{"formula": "orthorhombic CuZn2O3", "sg": "Imm2", "xc": "r2SCAN meta-GGA", "density [g/cm³]": 5.99, "energy above competing phases [meV/atom]": 121, "cohesive energy [eV/atom]": 3.79}
{"formula": "CsZr8W44Bi8", "sg": "P4/mmm", "xc": "DFT (PBEsol)", "density [g/cm³]": 14.30, "energy above competing phases [meV/atom]": 76, "states at Fermi level [per eV per atom]": 0.38}
{"formula": "trigonal Na2BaO2(0001) slab", "sg": "P-3m1", "xc": "band alignment in G0W0 (on r2SCAN's bands)", "remark": "about 0.4 eV more on a face of like energy", "ionisation energy by G0W0 at the most stable face [eV]": 4.24, "electron affinity by G0W0 [eV]": -0.77}
{"formula": "rhombohedral ScInI6", "sg": "R3", "xc": "r2SCAN meta-GGA", "bulk modulus [GPa]": 8}